compound, system, theory, remark, result
"surface step Al(CH3)2(C5H5)* → Al(CH3)(C5H5)* + CH₃* on RuAl(110), Al/Ru-terminated", -, harmonic transition-state theory on r2SCAN+rVV10//rev-vdW-DF2, the same calculation in rev-vdW-DF2 missed its lab check on barriers; no saddle was found on the path; the slab's lower magnetic state isn't used, log10 of the reaction probability per collision from the gas (300 °C) 0.0
the reaction MoOCl3* → MoCl3* + O* on Mo(110) precovered with 10.7 CO per nm², 1.12 nm² cell, harmonic transition-state theory on rev-vdW-DF2, "this method missed its lab check on clean surfaces' barriers; the saddle has no imaginary mode on a rigid slab; an earlier saddle may be higher; may be too fast, as any rise to the separated fragments isn't counted", "log10 of the reaction probability per collision from the gas (300 °C, if the layer doesn't block it) -0.2"
Al(CH₃)₂Cl* → Al(CH₃)₂* + Cl* on Al/Rh-terminated RhAl(110) with 5.9 Cl per nm² already adsorbed, 1.01 nm² surface supercell, harmonic transition-state theory on RPBE//rev-vdW-DF2, "only an estimate, as no saddle converged; may be too fast, as any rise to the separated fragments isn't counted", "log10 of the reaction probability per collision from the gas (300 °C, if the layer doesn't block it) -18.4"
the reaction (CH3)3CNH2* → CH3C(CH2)(CH3)NH2* + H* on Rh(111) precovered with 3.0 PF3 per nm², 1.01 nm² cell, harmonic transition-state theory on optB88-vdW//rev-vdW-DF2, "the same calculation in rev-vdW-DF2 missed its lab check on clean surfaces' barriers; any barrier to entering the layer is left out; may be too fast, as any rise to the separated fragments isn't counted", "log10 of the reaction probability per collision from the gas (300 °C, if the layer doesn't block it) 0.0"
the reaction NH3* → NH2* + H* on Ru/Si-terminated CsCl-type RuSi(110) precovered with 6.2 N per nm², 0.97 nm² cell, harmonic transition-state theory on optB88-vdW//rev-vdW-DF2, the same calculation in rev-vdW-DF2 missed its lab check on clean surfaces' barriers; the surface itself rearranges; any barrier to entering the layer is left out, "log10 of the reaction probability per collision from the gas (300 °C, if the layer doesn't block it) -2.0"
the reaction Ir(acac)(CO)2* → Ir(CH3C(O)CC(CH3)O)(CO)2* + H* on Ir(211) precovered with 6.6 CH3 per nm², "1.82 nm² cell, acac: acetylacetonate", harmonic transition-state theory on optB88-vdW//rev-vdW-DF2, "the same calculation in rev-vdW-DF2 missed its lab check on clean surfaces' barriers; may be too fast, as any rise to the separated fragments isn't counted", "log10 of the reaction probability per collision from the gas (300 °C, if the layer doesn't block it) 0.0"
surface reaction SiCl₄* → SiCl₃* + Cl* on silicon-terminated CoSi₂(111) precovered with 3.4 acac/nm², "1.49 nm² cell, acac: acetylacetonate", harmonic transition-state theory on optB88-vdW//rev-vdW-DF2, "the same calculation in rev-vdW-DF2 missed its lab check on clean surfaces' barriers; the layer has a lower arrangement that the search missed; the barrier may be too high, as the path starts above the reactants' lowest state; the surface itself rearranges; counts from the reactant's rearranged layer; the top may be too high, as its layer is in a higher form than the reactant's; the barrier may be too low, as DFT didn't follow the whole path; may be too fast, as any rise to the separated fragments isn't counted", "log10 of the reaction probability per collision from the gas (300 °C, if the layer doesn't block it) -3.5"
the reaction Ni(CO)4* → Ni(CO)3* + CO* on Ni-terminated δ-Ni2Si(100) (axes b < a < c) precovered with 4.8 I per nm², 1.05 nm² cell, harmonic transition-state theory on optB88-vdW//rev-vdW-DF2, "the same calculation in rev-vdW-DF2 missed its lab check on clean surfaces' barriers; the saddle has no imaginary mode on a rigid slab; the layer rearranges into a higher form than its reference, and a lower one may exist; may be too fast, as any rise to the separated fragments isn't counted", "log10 of the reaction probability per collision from the gas (300 °C, if the layer doesn't block it) 0.0"
the reaction SiCl4* → SiCl3* + Cl* on Si-terminated tetragonal MoSi2(112) precovered with 8.1 Cl per nm², 1.24 nm² cell, harmonic transition-state theory on rev-vdW-DF2, "this method missed its lab check on clean surfaces' barriers; the layer has a lower arrangement that the search missed; the saddle has no imaginary mode on a rigid slab; the surface itself rearranges; the layer rearranges into a higher form than its reference, and a lower one may exist; may include a further rebuilding of the surface; the saddle is mainly another motion than the bond's breaking; may be too fast, as any rise to the separated fragments isn't counted", "log10 of the reaction probability per collision from the gas (300 °C, if the layer doesn't block it) -22.6"
"surface SiH₃N(CH₃)₂ splitting into N(CH₃)₂ and SiH₃, all adsorbed, on Ni/Si-terminated NiSi(111) precovered with 1.9 C5H5 (Cp) per nm²", 1.54 nm² surface supercell, harmonic transition-state theory on r2SCAN+rVV10//rev-vdW-DF2, "the same calculation in rev-vdW-DF2 missed its lab check on clean surfaces' barriers; a lower path, on which other bonds change too, may exist; any barrier to entering the layer is left out; may be too fast, as any rise to the separated fragments isn't counted", "log10 of the reaction probability per collision from the gas (300 °C, if the layer doesn't block it) -2.5"
"SiH₄(ads) → SiH₃(ads) + H(ads) on tetragonal WSi₂(112) (Si termination, Si precoverage 14.5 nm⁻²)", 1.24 nm² surface supercell, harmonic transition-state theory on r2SCAN+rVV10//rev-vdW-DF2, the same calculation in rev-vdW-DF2 missed its lab check on clean surfaces' barriers; the surface itself rearranges; the layer rearranges into a lower form than its reference; the search may have missed a lower arrangement of the layer, log10 of the reaction probability per collision from the gas (300 °C) -2.0
reaction (CH3)2NNH2* → N(CH3)2* + NH2* on Ru(0001) precovered with 1.9 (MeCp) per nm², 1.59 nm² surface supercell, harmonic transition-state theory on optB88-vdW//rev-vdW-DF2, "the same calculation in rev-vdW-DF2 missed its lab check on clean surfaces' barriers; any barrier to entering the layer is left out; may be too fast, as any rise to the separated fragments isn't counted", "log10 of the reaction probability per collision from the gas (300 °C, if the layer doesn't block it) 0.0"
Ti(N(CH₃)₂)4* -> Ti(N(CH₃)₂)3* + N(CH₃)₂* on Si-terminated C54-TiSi₂(111) with 13.2×10¹⁴ H cm⁻² preadsorbed, 1.82 nm² surface supercell, harmonic transition-state theory on RPBE//rev-vdW-DF2, "the layer has a lower arrangement that the search missed; the surface itself rearranges; counts from the reactant's rearranged layer; the top may be too high, as its layer is in a higher form than the reactant's; the search may have missed a lower arrangement of the layer; may include a further rebuilding of the surface; any barrier to entering the layer is left out; may be too fast, as any rise to the separated fragments isn't counted", "log10 of the reaction probability per collision from the gas (300 °C, if the layer doesn't block it) -35.7"
dissociation of adsorbed MoCl₄ into adsorbed MoCl₃ and adsorbed Cl on the Si-terminated (110) surface of Mo₃Si precovered with 7.4 Cl per nm², 1.35 nm² surface supercell, harmonic transition-state theory on optB88-vdW//rev-vdW-DF2, "the same calculation in rev-vdW-DF2 missed its lab check on clean surfaces' barriers; the layer rearranges into a higher form than its reference, and a lower one may exist; any barrier to entering the layer is left out; may be too fast, as any rise to the separated fragments isn't counted", "log10 of the reaction probability per collision from the gas (300 °C, if the layer doesn't block it) -5.9"
SiH₃CH₃* dissociation to SiH₂CH₃* and H* on the Co/Si-terminated CoSi(100) surface at a preadsorbed CH₃ coverage of 6.8 nm⁻², 1.17 nm² surface supercell, harmonic transition-state theory on r2SCAN+rVV10//rev-vdW-DF2, "the same calculation in rev-vdW-DF2 missed its lab check on clean surfaces' barriers; the layer rearranges into a higher form than its reference, and a lower one may exist; any barrier to entering the layer is left out; the slab's lower magnetic state isn't used", "log10 of the reaction probability per collision from the gas (300 °C, if the layer doesn't block it) -0.7"
reaction Ni(iPr-dad)2* → Ni(CH3CH(CH3)NCHCHNC(CH3)CH3)(iPr-dad)* + H* on Al/Ni-terminated NiAl(110) precovered with 1.8 CH3CH(CH2)CH3 per nm², "1.64 nm² cell, iPr-dad: 1,4-diisopropyl-1,4-diazabutadiene", harmonic transition-state theory on rev-vdW-DF2, "this method missed its lab check on clean surfaces' barriers; any barrier to entering the layer is left out; may be too fast, as any rise to the separated fragments isn't counted", "log10 of the reaction probability per collision from the gas (300 °C, if the layer doesn't block it) -3.0"
AlCl₃* → AlCl₂* + Cl* on Sc-precovered Al/Sc-terminated Al₃Sc(111) (10.3 Sc/nm²), 1.16 nm² surface supercell, harmonic transition-state theory on optB88-vdW//rev-vdW-DF2, "the same calculation in rev-vdW-DF2 missed its lab check on clean surfaces' barriers; the surface itself rearranges; the program warned about an electronic state; may be too fast, as any rise to the separated fragments isn't counted", log10 of the reaction probability per collision from the gas (300 °C) 0.0
the reaction Ti(N(CH3)2)2Cl2* → Ti(N(CH3)2)2Cl* + Cl* on Al-terminated Al3Ti(110) precovered with 2.9 CH3CH(CH2)CH3 per nm², 1.4 nm² cell, harmonic transition-state theory on optB88-vdW//rev-vdW-DF2, "the same calculation in rev-vdW-DF2 missed its lab check on clean surfaces' barriers; the barrier may be too high, as the path starts above the reactants' lowest state; the layer rearranges into a higher form than its reference, and a lower one may exist; the search may have missed a lower arrangement of the layer; may be too fast, as any rise to the separated fragments isn't counted", "log10 of the reaction probability per collision from the gas (300 °C, if the layer doesn't block it) -3.9"
reaction AlH3(N(CH3)3)* → AlH2(N(CH3)3)* + H* on Al-terminated γ-TiAl(110) precovered with 8.8 CH3 per nm², 1.37 nm² surface supercell, harmonic transition-state theory on r2SCAN+rVV10//rev-vdW-DF2, "the same calculation in rev-vdW-DF2 missed its lab check on clean surfaces' barriers; the surface itself rearranges; counts from the reactant's rearranged layer; the search may have missed a lower arrangement of the layer; may include a further rebuilding of the surface; the layer is metastable; the slab's lower magnetic state isn't used; may be too fast, as any rise to the separated fragments isn't counted", "log10 of the reaction probability per collision from the gas (300 °C, if the layer doesn't block it) 0.0"
Si₂H₆* → SiH₃SiH₂* + H* on Si-terminated PtSi(011) (b < a < c) with 5.1 F nm⁻² preadsorbed, 1.58 nm² surface supercell, harmonic transition-state theory on RPBE//rev-vdW-DF2, any barrier to entering the layer is left out, "log10 of the reaction probability per collision from the gas (300 °C, if the layer doesn't block it) -12.1"